Computed values

compound, symmetry, case, theory, Eg (RPBE) [eV]
tetragonal scandium iridium aluminum boride (Sc2Ir5AlB2), P4/mbm, compare: elements, RPBE, 0.00
hexagonal intermetallic PdCuSn, P6_3/mmc, compare: mixture, RPBE, 0.00
orthorhombic CaPt(CN)2, Amm2, compare: mixture, RPBE, 0.80
Sn3Ge2O10, P21/c, compare: mixture, RPBE, 0.90